Simulation summary

Crystal	Space group	Case	Method	Remark	Result
hydroxylated monoclinic HfO2(-111), with 2.3 terminal OH, 2.3 bridging OH and 2.3 H2O per nm²	-	C atom (bonded to 3 H and C; one of 4 alike) of intact adsorbed Hf(NEtMe)4, coverage 0.76 per nm²	PBEsol ΔSCF on r2SCAN+rVV10 geometries	its lab check passed, but had no case like this; at best metastable, as a reacted form is lower; a bond of the surface opens	binding energy Eb of the carbon 1s level with respect to the vacuum level of the surface without adsorbates (calibrated to one measured line) 289.61 eV
WS₂ monolayer on a polar single-layer α-In₂Se₃ substrate	-	commensurate √7×√7 on 2×2 cells, rotated by 19°, strain applied to the polar layer, as its dipole turns from pointing away from WS₂ to pointing at it	optB86b-vdW	not checked against measurements; sensitive to the choice of valence shells	total-energy change per area, ΔE_tot/A 1.17 meV/Å²
amorphous Si₃N₄ bearing NH₂ and NH, reconstructed and then loaded with 3.4 HCl per square nanometre	-	recoil ejection of SiCl(NH2) from the surface, single 17.62 eV recoil event, entire SiCl(NH₂) fragment knocked perpendicularly away from the surface, initially held by 2 Si–N bonds with its Si atom 1.89 Å lower than the highest atom, lateral cell area 1.16 nm², 0 K	r2SCAN molecular dynamics	a learned potential made the glass	Δz(SiCl(NH₂), t = 92.47 fs) 3.54 Å; Δz(SiCl(NH₂), t = 110.47 fs) 4.04 Å; Δz(SiCl(NH₂), t = 127.6 fs) 4.51 Å
cubic yttrium oxide Y₂O₃	Ia3̄, No. 206	bixbyite structure, uniaxial tension along [100], other stresses relaxed	DFT-r2SCAN	-	ε_trans (⊥ load, ⊥ [010]) at ε_axial = +15% -3.7 %; ε_trans (⊥ load, ⊥ [010]) at ε_axial = +17.5% -3.9 %
a bilayer of GaSe-type GaInSe2 (Se-Ga-In-Se from the bottom) on SnSe2 in AbC AbbA stacking	-	sites lettered from the bottom, anions in capitals, strained to a common lattice	optB86b-vdW	not checked against measurements	electrostatic potential jump from the vacuum below to the vacuum above -124.3 mV; interlayer shear mode frequency in the rigid-layer approximation 16.3 cm-1; interlayer breathing frequency ωLB in the rigid-layer model 24.9 cm-1
(101) surface of α-cristobalite SiO₂ with a single-silanol density of 4.9 nm⁻²	-	O atom (in C3H9O4Si; bonded to H and O; donating an H bond to O) of the adsorbed product of the step O-SiHMe(OEt)* + O3 → O-SiMe(OEt)(OOOH)* (earlier: SiHMe(OEt)2 binds at O-H and loses OEt as EtOH), adsorbate coverage of 0.61 per nm²	r2SCAN+rVV10	the product may have lower forms	internuclear distance of the oxygen-hydrogen bond 0.99 Å; length of the O–O bond 1.40 Å; H···O distance of the donated hydrogen bond 1.80 Å; Δz above the uppermost heavy atom of the adsorbate-free surface 1.1 Å
O vacancy decorated with 2 H atoms in the interfacial region of Al₂O₃ on Ge(001)	-	0.4 Å deep in a-Al₂O₃ from interface 1 (top (001) surface of Ge)	HISS	one site in one model; includes a wider rearrangement of the stack; the carrier is trapped on other atoms nearby; its rebonding leaves an atom further out short of a bond; not checked against measurements	Eb relative to 2 free H atoms (positive if bound), at fixed charge q = -1 5.07 eV; Eb relative to 2 free H atoms (positive if bound), at fixed charge q = -2 4.73 eV
Ge-substituted cubic BN (F-43m) ([Ge] = 1.3×10²¹ cm⁻³, 1.56% of B sites)	-	without spin-orbit coupling, periodic arrangement of neutral dopant atoms, undoped bulk r2SCAN cell dimensions	DFT-r2SCAN	the same calculation in HSE06 missed its lab check	calculated energy gap change due to doping, between the band edges of host character -0.095 eV
Zr substituting for Ni in amorphous Ni₅₀Zr₅₀	-	average over sites	RPBE on r2SCAN geometries	the same calculation in r2SCAN missed its lab check; a learned potential made the glass; only 1 site gave a value; sites were chosen for an easy hop of the host's atom	Ea(vacancy hop) − Ea(Ni self-hop), from barrier difference minus vacancy binding -0.55 eV
the reaction N2H4* → NH2NH* + H* on Ir(211) precovered with 9.1 NH per nm²	-	1.09 nm² cell	optB88-vdW//rev-vdW-DF2	not checked against measurements; the layer rearranges into a higher form than its reference, and a lower one may exist	reaction energy for separately adsorbed reactants and products 0.42 eV
the reaction Ru(EtCp)(dmpd)* → Ru(CH3C(CH2)CHC(CH2)CH2)(EtCp)* + H* on Ru(10-15) precovered with 5.9 CO per nm²	-	1.69 nm² cell, dmpd: 2,4-dimethylpentadienyl	harmonic transition-state theory on rev-vdW-DF2	this method missed its lab check on clean surfaces' barriers; may be too fast, as any rise to the separated fragments isn't counted	log10 of the rate constant of the forward reaction in s⁻¹ at 200 °C 5.0; log10 of the rate constant of the forward reaction in s⁻¹ at 300 °C 6.5; log10 of the rate constant of the forward reaction in s⁻¹ at 400 °C 7.5
cubic BP	-	Pd interstitial (Pdᵢ)	r2SCAN with HSE06 band edges	a lower state may be missing; unreliable, as a larger cell changes the relaxation energy greatly	lattice relaxation energy for electron capture by the +1 charge state 0.42 eV; average phonon energy ⟨ħω⟩ for electron trapping at a defect of charge +1 41 meV
antipolar o-Hf₀.₅Zr₀.₅O₂ (Pbca) with 6.25% of cation sites occupied by Y and 6.25% by Ta	-	-2% biaxial strain relative to the polar phase's (001) plane, lowest-energy orientation for this phase, one Hf₁₄Zr₁₄Y₂Ta₂O₆₄ SQS cell	DFT-r2SCAN	not checked against measurements	energy difference from the polar Pca2_1 film, E − E_film(Pca2_1) -40.6 meV per formula unit
Pb monomer on Rh(100)	-	-	DFT-PBEsol	the same calculation in r2SCAN+rVV10 missed its lab check on metal adatoms	adatom binding energy relative to the free atom (negative = bound) -5.169 eV
Mo	Im-3m	Ni-C pair (Ni on Mo's site and interstitial C), 108-site supercell	PBEsol on rescaled r2SCAN geometries	not checked against measurements; the interaction reaches far, so further shells and periodic images may matter	binding energy Eb in the most energetically favorable arrangement identified (positive values indicate attraction) 1.162 eV
orthorhombic Sb₂Se₃	-	C interstitial (Cᵢ), at the chemical-potential limit giving the lowest formation energy, Δμ(C) = 0 eV (elemental reference)	r2SCAN+rVV10 with HSE06 band edges	a lower state may be missing; not checked against measurements	formation energy (charge -2, Fermi level at VBM) 4.59 eV; energy of defect formation with the Fermi level at the gap centre 3.18 eV